| compound | space group | case | functional | result |
|---|---|---|---|---|
| PdNb5 | Cmmm, orthorhombic | under biaxial strain of +2% in the (010) plane | DFT (r2SCAN) | unit-cell parameter a 4.752 Å; lattice constant b 13.25 Å; cell parameter along the c axis 3.387 Å; density 8.894 g/cm³; average nearest-neighbor distance 2.773 Å; d_min(Nb–first shell) 2.750 Å |
| Al3InO6 | R-3, rhombohedral | - | DFT (r2SCAN) | unit-cell parameter a 5.048 Å; cell parameter along the c axis 13.66 Å; density 4.821 g/cm³; average nearest-neighbor distance 1.888 Å |